a-HfO₂ functionalized with OH at 6.7 groups/nm², C atom (bonded to 2 H, C and Ga; one of 3 alike) of intact adsorbed GaEt3, surface coverage 0.84 nm⁻² | r²SCAN on r²SCAN+rVV10 geometries (remark: one small patch, and a learned potential made the glass) | ground-state Bader charge of C -0.33 e | final-state Bader charge of C, including the core-hole charge -1.16 e | gain in QTAIM electron population of the adsorbate due to the core hole (exaggerates the charge transfer) 0.11 | initial-state ΔBE(C 1s) range across like atoms (max − min) 0.06 eV
clean C54-TiSi₂(001) slab, C atom (in CH3; bonded to 3 H, and to Si and Ti of the surface) of reacted GaMe3 (split into C2H6Ga (on Si and Ti) and CH3 (on Si and Ti)), surface coverage 0.64 nm⁻² | r²SCAN on r²SCAN+rVV10 geometries (remark: the thin slab distorts; the surface is metastable, as it has a lower form; other products may be lower) | ground-state Bader charge of C -0.68 e | final-state Bader charge of C, including the core-hole charge -1.35 e | gain in QTAIM electron population of the adsorbate due to the core hole (exaggerates the charge transfer) 0.47
Ir(111) slab with a p(2×2) array of O adatoms in threefold fcc positions (¼ monolayer), C atom (bonded to 3 H and Si; C-Si 1.90 Å) of intact adsorbed SiMe4, surface coverage 0.98 nm⁻² | r²SCAN on r²SCAN+rVV10 geometries | ground-state Bader charge of C -0.74 e | final-state Bader charge of C, including the core-hole charge -1.44 e | gain in QTAIM electron population of the adsorbate due to the core hole (exaggerates the charge transfer) 0.36
Ru(0001), with a quarter layer of O in hcp hollows (2×2), C atom (bonded to 2 H and 2 C; one of 2 alike) of intact adsorbed Ru(EtCp)2, coverage 0.99 per nm² | r²SCAN on r²SCAN+rVV10 geometries | ground-state Bader charge of C 0.11 e | final-state Bader charge of C, including the core-hole charge -1.09 e | gain in QTAIM electron population of the adsorbate due to the core hole (exaggerates the charge transfer) 0.36 | initial-state ΔBE(C 1s) range across like atoms (max − min) 0.09 eV
bare (111)-oriented rhodium surface, C atom (bonded to 2 F and C, and to Rh of the surface; one of 2 alike) of intact adsorbed hexafluorobutadiene, surface coverage 1.01 nm⁻² | r²SCAN on r²SCAN+rVV10 geometries | ground-state Bader charge of C 1.05 e | final-state Bader charge of C, including the core-hole charge 0.23 e | gain in QTAIM electron population of the adsorbate due to the core hole (exaggerates the charge transfer) 0.94
a-SiO₂ functionalized with OH at 4.1 groups/nm², C atom (in a molecule with no bond to the surface; bonded to H, O and C) of intact adsorbed butanal, surface coverage 0.69 nm⁻² | r²SCAN on r²SCAN+rVV10 geometries (remark: one small patch, and a learned potential made the glass; the surface is metastable, as it has a lower form; at best metastable, as a reacted form is lower) | ground-state Bader charge of C 0.91 e
bare (110)-oriented molybdenum surface, C atom (bonded to 3 H and C) of intact adsorbed acetylacetone (enol), surface coverage 0.89 nm⁻² | r²SCAN on r²SCAN+rVV10 geometries | ground-state Bader charge of C -0.06 e | final-state Bader charge of C, including the core-hole charge -1.14 e | gain in QTAIM electron population of the adsorbate due to the core hole (exaggerates the charge transfer) 0.63
AlN(10-10), with one NH2 on each top Al and one H on each top N, C atom (in C3H9AlNO; bonded to H, O and 2 C) of the adsorbed product of the step N-AlMe(OiPr)* + NH3 → N-Al(NH2)(OiPr)* + CH4 (earlier: AlMe2(OiPr) monomer binds at N-H and loses Me as CH4), coverage 1.08 per nm² | r²SCAN on r²SCAN+rVV10 geometries (remark: the product may have lower forms) | ground-state Bader charge of C 0.60 e | final-state Bader charge of C, including the core-hole charge -0.53 e | gain in QTAIM electron population of the adsorbate due to the core hole (exaggerates the charge transfer) 0.11
bare non-crystalline InGaZnO₄, C atom (bonded to 3 H and N; C-N 1.47 Å) of intact adsorbed (3-dimethylaminopropyl)dimethylindium, surface coverage 0.86 nm⁻² | r²SCAN on r²SCAN+rVV10 geometries (remark: one small patch, and a learned potential made the glass; partly dissociated, with a bond stretched by over 18%; at best metastable, as a reacted form is lower) | ground-state Bader charge of C 0.25 e | final-state Bader charge of C, including the core-hole charge -0.80 e | gain in QTAIM electron population of the adsorbate due to the core hole (exaggerates the charge transfer) 0.13
4H-SiC(0001):OH (all top Si atoms singly terminated), C atom (in C8H26N4Zr; bonded to 3 H and N; one of 8 alike) of reacted Zr(NMe2)4 (turned into C8H26N4Zr (with H2 from the slab, on O)), surface coverage 1.02 nm⁻² | r²SCAN on r²SCAN+rVV10 geometries (remark: an idealized termination; other products may be lower) | ground-state Bader charge of C 0.34 e | final-state Bader charge of C, including the core-hole charge -0.80 e | gain in QTAIM electron population of the adsorbate due to the core hole (exaggerates the charge transfer) 0.10 | initial-state ΔBE(C 1s) range across like atoms (max − min) 0.34 eV
bare (110)-oriented tungsten surface, C atom (bonded to 3 H and N; one of 3 alike) of intact adsorbed NMe3, surface coverage 0.88 nm⁻² | r²SCAN on r²SCAN+rVV10 geometries | ground-state Bader charge of C 0.29 e | final-state Bader charge of C, including the core-hole charge -0.81 e | gain in QTAIM electron population of the adsorbate due to the core hole (exaggerates the charge transfer) 0.37
gaseous N,N'-di-tert-butylacetamidine (HtBu-amd), C atom (bonded to 3 H and C; C-C 1.52 Å), molecule in vacuo | r²SCAN on r²SCAN+rVV10 geometries | ground-state Bader charge of C -0.06 e | final-state Bader charge of C, including the core-hole charge -1.12 e
bare α-Al2O3(0001), C atom (in CF; bonded to F, and to O and Al of the surface) of reacted CF2 (split into CF (on Al and O) and F (on Al)), coverage 0.73 per nm² | r²SCAN on r²SCAN+rVV10 geometries (remark: other products may be lower; less sure, as electrons probably drifted into a level that the hole pulls down) | final-state Bader charge of C, including the core-hole charge 0.58 e | gain in QTAIM electron population of the adsorbate due to the core hole (exaggerates the charge transfer) 1.19
clean c-TaN(100) with a distorted structure, C atom (bonded to 3 H and C; one of 2 alike) of intact adsorbed iPrOH, surface coverage 0.65 nm⁻² | r²SCAN on r²SCAN+rVV10 geometries (remark: the thin slab distorts; the surface is metastable, as it has a lower form; the hole is probably overscreened in this small cell) | final-state Bader charge of C, including the core-hole charge -1.14 e | gain in QTAIM electron population of the adsorbate due to the core hole (exaggerates the charge transfer) 0.46
H-terminated Si(100)-(2×1) (one H per dimer atom), C atom (in C10H24MoN3; bonded to N and 3 C; one of 2 alike) of the adsorbed product of the step Si-H* + Mo(NtBu)2(NMe2)2 → Si-Mo(NtBu)2(NMe2)* + HNMe2, surface coverage 0.85 nm⁻² | r²SCAN on r²SCAN+rVV10 geometries (remark: the product may have lower forms) | ground-state Bader charge of C 0.45 e | final-state Bader charge of C, including the core-hole charge -0.68 e | gain in QTAIM electron population of the adsorbate due to the core hole (exaggerates the charge transfer) 0.23 | initial-state ΔBE(C 1s) range across like atoms (max − min) 0.12 eV
pristine TiN(100), C atom (bonded to H and 2 C, and to Ti of the surface; C-C 1.48 Å, C-surface Ti 2.26 Å) of intact adsorbed pyridine, surface coverage 0.86 nm⁻² | r²SCAN on r²SCAN+rVV10 geometries | ground-state Bader charge of C -0.20 e | final-state Bader charge of C, including the core-hole charge -1.18 e | gain in QTAIM electron population of the adsorbate due to the core hole (exaggerates the charge transfer) 0.64
bare (0001)-oriented cobalt surface, C atom (in CH3Ga; bonded to 3 H and Ga) of reacted GaMe3 (split into CH3Ga (on Co) and 2 × CH3 (on Co)), surface coverage 1.19 nm⁻² | r²SCAN on r²SCAN+rVV10 geometries (remark: other products may be lower; the hole is probably overscreened in this small cell) | final-state Bader charge of C, including the core-hole charge -1.18 e | gain in QTAIM electron population of the adsorbate due to the core hole (exaggerates the charge transfer) 0.89
Si₃N₄(0001) (β phase, NH₂: 6.0 nm⁻², NH: 6.0 nm⁻²), C atom (in C4H12NSi; bonded to 2 H, N and C; one of 2 alike) of the adsorbed product of the step N-H* + SiH2(NEt2)2 → N-SiH2(NEt2)* + HNEt2, surface coverage 0.67 nm⁻² | r²SCAN on r²SCAN+rVV10 geometries (remark: the product may have lower forms) | ground-state Bader charge of C 0.37 e | final-state Bader charge of C, including the core-hole charge -0.76 e | gain in QTAIM electron population of the adsorbate due to the core hole (exaggerates the charge transfer) 0.08 | initial-state ΔBE(C 1s) range across like atoms (max − min) 0.17 eV
gaseous 2-butyne, C atom (bonded to 2 C; one of 2 alike), molecule in vacuo | r²SCAN on r²SCAN+rVV10 geometries | ground-state Bader charge of C -0.51 e | final-state Bader charge of C, including the core-hole charge -1.26 e
pristine RuAl(110), C atom (bonded to 3 H and B, and to Ru of the surface; one of 2 alike) of intact adsorbed BMe3, surface coverage 1.00 nm⁻² | r²SCAN on r²SCAN+rVV10 geometries | ground-state Bader charge of C -0.66 e | final-state Bader charge of C, including the core-hole charge -1.34 e | gain in QTAIM electron population of the adsorbate due to the core hole (exaggerates the charge transfer) 0.57
bare CoSi2(111), ending in a Si-Co-Si trilayer, C atom (in C4CoO4; bonded to O and Co, and to Co and Si of the surface) of reacted Co2(CO)8 (split into 2 × C4CoO4 (on Co and Si)), coverage 0.91 per nm² | r²SCAN on r²SCAN+rVV10 geometries (remark: other products may be lower) | ground-state Bader charge of C 0.43 e | final-state Bader charge of C, including the core-hole charge -0.28 e | gain in QTAIM electron population of the adsorbate due to the core hole (exaggerates the charge transfer) 1.07
pristine NiAl(110), C atom (in C5O5W; bonded to O and W; one of 4 alike) of reacted W(CO)6 (split into C5O5W (on Al and Ni) and CO (on Ni)), surface coverage 1.08 nm⁻² | r²SCAN on r²SCAN+rVV10 geometries (remark: other products may be lower) | ground-state Bader charge of C 0.77 e | final-state Bader charge of C, including the core-hole charge 0.13 e | gain in QTAIM electron population of the adsorbate due to the core hole (exaggerates the charge transfer) 0.93
gaseous pivalic acid (tBuCOOH), C atom (bonded to 2 O and C), isolated molecule | r²SCAN on r²SCAN+rVV10 geometries | ground-state Bader charge of C 1.55 e | final-state Bader charge of C, including the core-hole charge 0.48 e
pristine GaN(101̄0), C atom (in C3H9Si; bonded to 3 H and Si; C-Si 1.86 Å; one of 2 alike) of the adsorbed product of the step SiMe3(NMe2) → SiMe3* + NMe2*, surface coverage 1.01 nm⁻² | r²SCAN on r²SCAN+rVV10 geometries (remark: the product may have lower forms) | ground-state Bader charge of C -0.78 e | final-state Bader charge of C, including the core-hole charge -1.42 e | gain in QTAIM electron population of the adsorbate due to the core hole (exaggerates the charge transfer) 0.15